Cu2Mg3O5 (space group C2/m); r2SCAN+U; shear modulus G: 91 GPa; Young's modulus of elasticity: 228 GPa
α-V4As3; r2SCAN; shear modulus G: 81 GPa; Young's modulus of elasticity: 191 GPa
Mg3Co2Ru (space group Fd-3m); r2SCAN; shear modulus G: 47 GPa; Young's modulus of elasticity: 119 GPa
MgZr2NbO3N3 (space group R3); r2SCAN; shear modulus G: 77 GPa; Young's modulus of elasticity: 203 GPa
PbSnTe2 (space group Fd-3m); r2SCAN+rVV10; shear modulus G: 29.7 GPa; Young's modulus of elasticity: 73 GPa
BeSi2O5 (space group Pnma); r2SCAN; shear modulus G: 130 GPa; Young's modulus of elasticity: 321 GPa
Ti3VN5 (space group Cm); PBEsol; shear modulus G: 166 GPa; Young's modulus of elasticity: 396 GPa
AcVGe3 (space group P63/mmc); PBEsol; shear modulus G: 74 GPa; Young's modulus of elasticity: 180 GPa